First-principles data

Crystal & Symmetry & Case & Method & Remark & Volume [Å³/atom] \\
\hline
YAlCO & P63mc & - & DFT-PBEsol & - & 13.2 \\
Li3Ag3Sb2O8 & R3 & - & DFT-PBEsol & - & 13.1 \\
PtPbF₆ (platinum lead fluoride) & R3̄, No. 148 & - & DFT (r2SCAN) & doubtful: two programs disagree under PBEsol & 15.7 \\
Ge₄SSe₄Sn & R3m, No. 160 & -2% uniaxial strain along [0001] & SG4 & doubtful: it relaxed to a cell whose proportions differ from the given one's by over 8% & 21.6 \\